Simulation summary

formula & space group & case & method & remark & result \\
\hline
a-TiO$_2$ & - & one He atom, single-cell bottleneck, center-to-nearest-atom distance 1.77 Å in the pristine glass, closest approach 2.03 Å between He and O, evaluated at the transition state & r2SCAN+rVV10 & a learned potential made the glass; what the saddle joins is unconfirmed; the barrier is only a lower bound for its path & Bader charge of He -0.04 e; largest displacement of an atom of the glass 0.31 Å; strain energy of the glass 0.33 eV \\
reactant complex of the gas-phase reaction Al(CH3CH(CH3)O)(CH3)2 + HOSiH2OSiH2OH → Al(OSiH2OSiH2OH)(CH3CH(CH3)O)(CH3) + CH4 & - & singlet; second reactant: a molecular model of a pair of neighbouring silanols; surface modeled: silica & ωB97X-D3(BJ) & - & entropy at 298 K and 1 bar relative to the separated reactants -216.8 J/(mol K); O-Si distance (additional bond between the two reactants) 1.92 Å; O-Si Mayer bond order (additional bond between the two reactants) 0.53; total Hirshfeld charge on the first reactant's atoms 0.02 e \\
ferroelectric LiNbO$_3$ & - & point defect Al$_{\mathrm{Nb}}$ & DD-RSH-CAM & this charge state isn't settled & distance from the Al atom to its nearest neighbour, O (charge -2) 1.87 Å; displacement of the Al atom from the lattice site (charge -2) 0.05 Å \\
AuCu3-type YSn3 & Pm-3m & r2SCAN structure & r2SCAN & - & mean Fermi velocity 10.9 ×10⁵ m/s \\
bare (0001) face of ruthenium & - & reaction Ru(cymene)(chd) → Ru(cymene)* + chd* (Ru(cymene)(chd) = (1,3-cyclohexadiene)(p-cymene)ruthenium) at a full inhibitor layer of acetic acid (bound by AcOH → C2H3O2* + ½ H2; 7.6 per nm²), less one molecule per cell,, 1.57 nm² supercell, gas pressure 10 Pa & transition-state theory on r2SCAN+rVV10 & not checked against measurements; a surface atom is drawn up, over an unknown barrier; from a constrained structure, not a true saddle; its electronic state is in doubt; the final products' energy is unknown; with estimated vibrations & log10 of the net rate per site in s⁻¹, ignoring competing reactions (150 °C) -81.0; log10 of the net rate per site in s⁻¹, ignoring competing reactions (250 °C) -66.1; log10 of the net rate per site in s⁻¹, ignoring competing reactions (350 °C) -55.9 \\
clean GaN(10-10) & - & band of the Ga-O stretch of OH bonded to Ga (one mode per cell) at the reacting site after the step H2O(g) → OH* + H* (at two bonded surface atoms (bare Ga and bare N)), 1.3 nm² cell & rev-vdW-DF2 & not checked against measurements; the product may have lower forms & infrared intensity (per cell, field normal to the surface) 27 km/mol \\
aqueous-phase scission of the silicon–germanium bond in SiH(GeH$_3$)(SiH$_3$)-GeH$_3$ (a molecular model for SiGe) by the F⁻ ion & - & with 3 extra explicit water molecules and 1 M etchant, via an associative route & ωB97M-V/SMD//B3LYP-D4 & this method missed its lab check & Gibbs energy of the reactant complex relative to the separated reactants (25 °C) 34.9 kJ/mol; Gibbs energy of the first transition state relative to the separated reactants (Si-F forms, 25 °C) 56.4 kJ/mol; Gibbs energy of the first intermediate relative to the separated reactants (adduct, 25 °C) 51.0 kJ/mol; Gibbs energy of the second intermediate relative to the separated reactants (with the bond broken and a new group on the center, 25 °C) 72.6 kJ/mol; Gibbs energy of the third transition state relative to the separated reactants (Si-O forms and H transfer, 25 °C) 95.0 kJ/mol; Gibbs energy of the product complex relative to the separated reactants (25 °C) -8.7 kJ/mol \\
the aqueous cleavage of the Sn-O bond of Sn(OH)3-OSn(OH)3 (a cluster model of SnO2) by water & - & 4 further explicit waters, in pure water, hydrolysis & PBE0-D3(BJ)/SMD//B3LYP-D4 & this method missed its lab check; the change with temperature is unreliable; the metal has fewer neighbors than in many solids, so may react far more easily than its film; the metal may hold too few waters; ωB97M-V's barriers on metals are below measured ones; forms with a further bridge, which can be much lower, were left out & log10 of the Eyring rate per bond in s⁻¹ (80 °C, in pure water) 7.0; log10 of the Eyring rate per bond in s⁻¹ (160 °C, in pure water) 8.0 \\
H$_3$O⁺-mediated Si–N hydrolysis in the SiN_x cluster model Si(NHSiH$_3$)$_2$(NH$_2$)-NHSiH$_3$ in aqueous acid & - & with 3 extra explicit water molecules and 1 M etchant, via an associative route & PBE0-D3(BJ)/SMD//B3LYP-D4 & this method missed its lab check & Gibbs energy of the reactant complex relative to the separated reactants (25 °C) -20.1 kJ/mol; Gibbs energy of the first intermediate relative to the separated reactants (adduct, 25 °C) 0.1 kJ/mol; Gibbs energy of the second intermediate relative to the separated reactants (adduct, 25 °C) 12.6 kJ/mol; Gibbs energy of the third transition state relative to the separated reactants (H transfer, 25 °C) 8.9 kJ/mol; Gibbs energy of the third intermediate relative to the separated reactants (adduct, 25 °C) -22.8 kJ/mol; Gibbs energy of the fourth transition state relative to the separated reactants (Si-N breaks, 25 °C) -13.6 kJ/mol \\
amorphous InGaZnO4 (cooled at 270 K/ps) & - & In atom (neighbours O at 2.13, 2.14, 2.15, 2.17, 2.23 and 2.51 Å; nearest metal Zn at 2.99 Å; 3.74 Å from the defect) at an O vacancy (charge +1; the missing O was bonded to 2 In, 1 Ga and 1 Zn; nearest metals Ga at 1.9 Å, Zn at 2.0 Å, In at 2.2 Å, In at 2.3 Å and Ga at 3.7 Å) & LAK on r2SCAN geometries & not checked against measurements; a learned potential made the glass; it may ionize in a larger cell; the isotropic part lacks core polarization; this form is never the stable one in HSE06 & isotropic ¹¹⁵In hyperfine coupling 164 MHz; principal ¹¹⁵In hyperfine value (smallest in size) 162 MHz; principal ¹¹⁵In hyperfine value (middle in size) 163 MHz; principal ¹¹⁵In hyperfine value (largest in size) 168 MHz \\
an isolated pair of neutral Ge atoms & - & lowest electronic state found, the interaction energy over the bare nuclei's repulsion & scalar-relativistic r2SCAN & not checked against measurements & screening function (0.25 Å apart) 0.176; screening function (0.3 Å apart) 0.139; screening function (0.35 Å apart) 0.107; screening function (0.4 Å apart) 0.0841; screening function (0.45 Å apart) 0.0678; screening function (0.5 Å apart) 0.0550 \\
H at an interstitial site in amorphous In-Ga-Zn oxide (In:Ga:Zn = 10:1:1 at. ratio) & - & +1 charge, hydroxyl H on an O linked to Zn at 1.99 Å and In at 2.25, 2.33 Å, next O at 1.79 Å from H & r2SCAN & a learned potential made the glass; this method's wavenumbers just missed their lab check & harmonic O-H stretch wavenumber 3245 cm-1; O-H bond length 0.988 Å; Bader charge of H 0.61 e \\
near-interfacial V_O in model 2 of an amorphous SiO$_2$/InGaZnO$_4$ bilayer, both layers amorphous & - & at a depth of 0.4 Å in amorphous SiO$_2$ from interface 1, with 2 In and 1 Si nearest neighbors & HISS & one site in one model; a metastable level in HSE06; includes a wider rearrangement of the stack; the same calculation in HSE06 missed its lab check & transition level above valence band of amorphous InGaZnO4 (+2/+1) 2.26 eV; transition level above valence band of amorphous InGaZnO4 (+1/0) 1.96 eV \\
magnesium-doped Hf$_{0.5}$Zr$_{0.5}$O$_2$ in the polar Pca2_1 phase, Mg on 3.12% of cation sites with compensating V_O on 1.56% of O sites & - & Zr$_{16}$Hf$_{15}$MgO$_{63}$ SQS (one configuration), (001) film, in-plane strain -2% biaxial, single domain, long axis labelled 1, polarization axis labelled 3 with its sense taken from the fluorite parent & PBEsol & not checked against measurements & piezoelectric constant e31 -0.52 C/m²; piezoelectric constant e32 -1.58 C/m²; piezoelectric constant e15 0.00 C/m²; piezoelectric constant e24 0.87 C/m² \\
gas-phase fragmentation [In(OH)]⁻ → [OH]⁻ + In & - & - & ωB97M-V//ωB97X-D3(BJ) & not checked against measurements; more diffuse functions might bind the anion more & dissociation energy at 0 K 2.32 eV \\
TiB$_2$ & P6/mmm & solute W atoms, chemical potentials bounded by the elemental phases or spontaneous vacancy formation, competing compounds not considered & r2SCAN & this method missed its lab check; may not be converged with the cell's size; this route is in doubt & equilibrium activation energy of diffusion by Ti vacancies, from its most stable site (Ti-rich) 12.36 eV; equilibrium activation energy of diffusion by Ti vacancies, from its most stable site (B-rich) 9.00 eV \\
In2O3 (Ia-3) with Nb on 3.12% of the In sites (9.5×10²⁰ cm⁻³) & - & periodic array of neutral dopants, site beside 6 O, at the undoped r2SCAN lattice, site symmetry 2 & r2SCAN & not checked against measurements; another form is close in energy, and other methods may prefer it & linear lattice strain per dopant density 2.37 Å³; calculated change in the band gap from the dopants' lattice strain alone -0.038 eV \\
gas-phase dissociative ionization e⁻ + RuMeCl2 → RuMeCl⁺ + Cl + 2 e⁻ & - & - & CCSD(T)//ωB97X-D3(BJ) & not checked against measurements & thermochemical threshold energy at 0 K 11.83 eV \\
ZnCl(PH$_3$) + Cl channel of gas-phase ZnCl$_2$(PH$_3$) dissociation & - & - & PBE0-D3(BJ)//ωB97X-D3(BJ) & not checked against measurements & bond dissociation energy at 0 K 4.48 eV \\
gas-phase reaction e + WOI → WI + O⁺ + 2e & - & - & r2SCAN-D4//ωB97X-D3(BJ) & not checked against measurements & thermochemical threshold energy at 0 K 21.28 eV \\
amorphous gallium zinc oxide with an atomic Ga:Zn ratio of 2:1 & - & O atom (bonded to 1 Ga and 2 Zn; 3.00 Å from the defect) at interstitial H (charge +1; as a hydroxyl; nearest metals Ga at 2.2 Å, Ga at 2.3 Å, Ga at 2.6 Å, Ga at 2.8 Å and Ga at 3.4 Å) & HSE06 on r2SCAN geometries & such values missed their lab check; a learned potential made the glass & quadrupole coupling C_Q of ¹⁷O 5.43 MHz \\
boron incorporated interstitially at the coincidence phase boundary between (111)-oriented Al$_3$Sc and (0001)-oriented ruthenium & - & A = 0.87 nm² per solute, coincidence lattice of 3:13 surface meshes, azimuthal rotation 16.1°, Ru strained by 2.7% and 2.7% & RPBE & not checked against measurements; an idealized interface, with no sites tried inside the Ru & segregation energy from an interstitial site in bulk Al3Sc (negative if bound) (most stable site) -1.30 eV \\
diamond cubic Si & - & point defect Mn$_{\mathrm{i}}$, charge 0, spin 3/2, about C3v symmetry, nucleus: Si with 4 Si at 2.32 to 2.38 Å and 1 Mn at 2.48 Å, 2.48 Å from the atom with the most spin & HSE06 & the isotropic part lacks core polarization & isotropic ²⁹Si hyperfine coupling a 4.89 MHz; axial ²⁹Si hyperfine coupling b (A∥ = a + 2b) 1.27 MHz \\
single gas-phase pair of neutral Na and Mo atoms & - & in the lowest electronic state located & scalar-relativistic r2SCAN & - & highest occupied orbital energy (1.1 Å apart) -3.81 eV; highest occupied orbital energy (1.2 Å apart) -3.29 eV; highest occupied orbital energy (1.3 Å apart) -2.98 eV; highest occupied orbital energy (1.4 Å apart) -2.92 eV; highest occupied orbital energy (1.5 Å apart) -3.12 eV; highest occupied orbital energy (1.6 Å apart) -3.69 eV \\
amorphous InGaZnO_x (In/Ga/Zn molar ratio 1/1/2) & - & Ga atom (neighbours O at 1.84, 1.87, 1.88 and 1.92 Å; H at 1.96 Å; nearest metal Ga at 2.80 Å; 1.96 Å from the defect) at interstitial H (charge 0; as H on metal; nearest metals Zn at 1.7 Å, Ga at 2.0 Å, Zn at 2.3 Å, Ga at 2.5 Å and Ga at 3.4 Å) & r2SCAN & a learned potential made the glass; the structure isn't a minimum in HSE06; this method's Ga and In couplings were 30 to 70% too small in two measured radicals; the isotropic part lacks core polarization; this form is never the stable one in HSE06 & isotropic ⁶⁹Ga hyperfine coupling -137 MHz; principal ⁶⁹Ga hyperfine value (smallest in size) -124 MHz; principal ⁶⁹Ga hyperfine value (middle in size) -139 MHz; principal ⁶⁹Ga hyperfine value (largest in size) -147 MHz \\
the aqueous cleavage of the Ga-Sb bond of Ga(OH)2(H2O)-SbH2 (a cluster model of GaSb) by OH⁻ & - & 3 further explicit waters, etchant at 1 mol/L, hydrolysis & LC-ωPBE-D3(BJ)/SMD//B3LYP-D4 & this method missed its lab check; the change with temperature is unreliable; the metal has fewer neighbors than in many solids, so may react far more easily than its film; the metal may hold too few waters; ωB97M-V's barriers on metals are below measured ones & log10 of the Eyring rate per bond in s⁻¹ (80 °C, 1 mol/L of etchant) 1.1 \\
beta-Ga$_2$O$_3$ & C2/m & Vac$_{\mathrm{O}}$–Mg$_{\mathrm{Ga}}$ complex, charge 0, spin 1/2, on the O site with 3 Ga at a mean 1.91 Å and the Ga site with 6 O at a mean 2.00 Å, about C1 symmetry, nucleus: O with 3 Ga at 1.88 to 2.04 Å and 1 Mg at 2.11 Å, 4.26 Å from the atom with the most spin & r2SCAN on HSE06 geometries & this charge is never the stable one & quadrupole coupling eQVzz/h of ¹⁷O -3.61 MHz; net spin on the atom (in its Voronoi cell) 0.013 electrons \\
Al$_2$O$_3$ (amorphous, 7.2 surface OH per nm²) & - & surface O atom (bonded to H and Al; accepting an H bond from O; 0.5 Å below the surface's top heavy atom) & PBEsol ΔSCF on r2SCAN+rVV10 geometries & one small patch, and a learned potential made the glass; the surface is metastable, as it has a lower form & core-level O 1s binding energy (from the vacuum level, calibrated to one measured line) 537.18 eV; core-level O 1s binding-energy shift (relative to the substrate's own line) 1.14 eV \\
short-circuited RuAl/KNbO$_3$/RuAl (001) heterostructure with Ru-terminated RuAl and with KNbO$_3$ in the tetragonal P4mm phase & - & single-domain KO-terminated slab, 17 cation layers thick, CsCl-type RuAl constrained to the slab's in-plane lattice, abrupt contacts & RPBE on r2SCAN+rVV10 geometries & not checked against measurements; the electrode is strained by up to 5.8%; sensitive to the k-mesh; carriers spilled into the film in r2SCAN+rVV10, so barriers and fields reflect a pinned band edge, not the interface & out-of-plane electric field in the film (negative if it opposes the polarization) -1.2 MV/cm \\
O vacancy in amorphous In–Ga–Zn–O with a cation ratio In:Ga:Zn of 1:4:1 & - & simulation cell of 174 atoms, sample ID 1 & r2SCAN & a learned potential made the glass; not checked against measurements & mean energy over all O sites, relative to the most stable form found (charge +2, each only locally relaxed) 2.37 eV; standard deviation of the energy over all O sites (charge +2, each only locally relaxed) 0.93 eV \\
H at an interstitial site in amorphous In-Ga-Zn oxide (In:Ga:Zn = 3:2:1 at. ratio) & - & model 1 (174 atoms/cell), Fermi level at E$_C$, reservoir ½H$_2$ & r2SCAN & a learned potential made the glass; the activation energy is too high, to judge by measurements & lowest formation energy plus long-range migration barrier (charge +1) 0.09 eV \\
bulk SiGe (F-43m) in which 1.56% of the germanium sites are occupied by aluminum (impurity density 3.7×10²⁰ cm⁻³) & - & alloy with chemical order, periodic uncharged dopants, r2SCAN-optimized lattice of the undoped material, site-symmetry group -43m & r2SCAN & not checked against measurements & mean nearest-neighbor distance of Al 2.415 Å; displacement of Al from the lattice site 0.00 Å; mean nearest-neighbor distance of the replaced atom in the undoped host 2.402 Å \\